At the DFT-r2SCAN level, a Zn atom (bonded to 4 O; 3.25 Å from the defect) at interstitial H (charge -1; as a hydroxyl; nearest metals Zn at 2.5 Å, Zn at 2.6 Å, Zn at 2.7 Å, Zn at 2.7 Å and Zn at 2.8 Å) in amorphous ternary oxide containing indium and zinc in a mole ratio of 1 to 3 (remark: such values missed their lab check; a learned potential made the glass; it may ionize in a larger cell; metals trap two of the electrons, and in HSE06 such forms are almost never as stable as charge +1; includes a lasting rearrangement of the glass) shows a zinc-67 quadrupolar coupling C_Q of -21.8 MHz and a η (EFG) of 0.69. At the r2SCAN on HSE06 geometries level, an Y–Zr defect pair (Y_Hf–Zr_Hf) in ferroelectric orthorhombic hafnia (charge 0, spin 1/2, about C1 symmetry, nucleus: Hf with 7 O at 2.02 to 2.22 Å, 2.2 Å from the atom with the most spin) (remark: the electron may be partly the host's own; the isotropic part lacks core polarization) shows an isotropic component of the ¹⁷⁷Hf hyperfine tensor of -20.6 MHz and a ¹⁷⁷Hf anisotropic hyperfine parameter b (A∥ = a + 2b) of -0.63 MHz. At the RPBE on PBEsol geometries level, substitutional Mg (Ta site) at the mixed-character 1/2⟨111⟩ dislocation with 71° between line and Burgers vector in tantalum in Im3̄m, cubic (1/2⟨111⟩(110) slip system, dislocation line along ⟨111⟩, one defect every 8.5 Å along the dislocation) (remark: the same calculation in r2SCAN missed its lab check) shows a defect–dislocation interaction energy, with attraction counted as positive of 0.26 eV. At the r2SCAN on HSE06 geometries level, a Ni-on-Zr substitution (Ni_Zr) in m-zirconium dioxide (charge -1, spin 1/2, about C1 symmetry, nucleus: O with 1 Ni at 1.86 Å and 2 Zr at 2.07 to 2.08 Å, 1.86 Å from the atom with the most spin) (remark: in a test radical the isotropic part was over 25% off the all-electron value) shows a ¹⁷O isotropic hyperfine coupling constant of -6.69 MHz and a ¹⁷O anisotropic HFCC A_aniso (A∥ = A_iso + 2A_aniso) of 4.51 MHz.